Computed values

Calculations on HfZrGeSi [P4/mmm] with GGA-PBEsol yield an electron-phonon resistivity at 300 K of 35.5 μΩ·cm. Calculations on Co2NbRu [No. 123] with GGA-PBE yield a theoretical Eg of 0.00 eV. Calculations on CaMg2As2 [P-3m1] with GGA-PBEsol yield a theoretical lowest direct bandgap of 1.584 eV. With WC, we obtain for TiRuAl2 [F-43m] a me* of 0.42 m_e.